First-principles data

At the r2SCAN level, the 197Au Mössbauer spectrum of B19 AuCd [Pmma] shows a Mössbauer quadrupole splitting of gold of 0.19 mm/s, a Vzz(Au) of 1.56 ×10²¹ V/m² and an asymmetry parameter of the electric field gradient at Au of 0.88.
At the r2SCAN+rVV10 level, the 197Au Mössbauer spectrum of KNaAuP [P21/m] shows a Mössbauer quadrupole splitting of gold of -5.96 mm/s, a Vzz(Au) of -54.8 ×10²¹ V/m² and an asymmetry parameter of the electric field gradient at Au of 0.39.
At the r2SCAN level, the 193Ir Mössbauer spectrum of LaIrC₂ [Cc] shows a Mössbauer quadrupole splitting of iridium of 8.66 mm/s, a Vzz(Ir) of 55.8 ×10²¹ V/m² and an asymmetry parameter of the electric field gradient at Ir of 0.21.
According to r2SCAN+rVV10, the 197Au Mössbauer spectrum of SrCaAu₂Bi₂ [P-3m1] has a Mössbauer quadrupole splitting of gold of 3.08 mm/s, a Vzz(Au) of 29.1 ×10²¹ V/m² and an asymmetry parameter of the electric field gradient at Au of 0.00.
At the r2SCAN level, the 197Au Mössbauer spectrum of Co2AuGe4 [R-3m] shows a Mössbauer quadrupole splitting of gold of -3.46 mm/s, a Vzz(Au) of -32.6 ×10²¹ V/m² and an asymmetry parameter of the electric field gradient at Au of 0.00.
According to r2SCAN, the 197Au Mössbauer spectrum of La₂Mg₄NiAu [Amm2] has a Mössbauer quadrupole splitting of gold of 3.57 mm/s, a Vzz(Au) of 33.4 ×10²¹ V/m² and an asymmetry parameter of the electric field gradient at Au of 0.20.
At the r2SCAN+rVV10 level, the 197Au Mössbauer spectrum of Ba₂CuAuP₂ [P-6m2] shows a Mössbauer quadrupole splitting of gold of 6.34 mm/s, a Vzz(Au) of 59.8 ×10²¹ V/m² and an asymmetry parameter of the electric field gradient at Au of 0.00.
According to r2SCAN, the 193Ir Mössbauer spectrum of Y₂IrPt₃Ga₄ [P-4m2] has a Mössbauer quadrupole splitting of iridium of 1.16 mm/s, a Vzz(Ir) of 7.50 ×10²¹ V/m² and an asymmetry parameter of the electric field gradient at Ir of 0.00.
At the r2SCAN level, the 193Ir Mössbauer spectrum of La₃IrIn₃Sn₂ [P-62m] shows a Mössbauer quadrupole splitting of iridium of 1.08 mm/s, a Vzz(Ir) of 7.00 ×10²¹ V/m² and an asymmetry parameter of the electric field gradient at Ir of 0.00.
According to r2SCAN, the 193Ir Mössbauer spectrum of IrCuGa [P-6m2] has a Mössbauer quadrupole splitting of iridium of -2.91 mm/s, a Vzz(Ir) of -18.9 ×10²¹ V/m² and an asymmetry parameter of the electric field gradient at Ir of 0.00.
At the r2SCAN level, the 197Au Mössbauer spectrum of CaMgAu [I4/mmm] shows a Mössbauer quadrupole splitting of gold of -0.50 mm/s, a Vzz(Au) of -4.74 ×10²¹ V/m² and an asymmetry parameter of the electric field gradient at Au of 0.00.
According to r2SCAN, the 197Au Mössbauer spectrum of BaCa₄Au₄ [P4₂/n] has a Mössbauer quadrupole splitting of gold of -2.08 mm/s, a Vzz(Au) of -19.2 ×10²¹ V/m² and an asymmetry parameter of the electric field gradient at Au of 0.37.